{"formula": "AlInGa2S6", "sg": "R3, No. 146", "case": "ε_biax = +2.4% in the (0001) plane", "xc": "DFT-PBEsol", "CBM effective mass [m_0]": 0.09}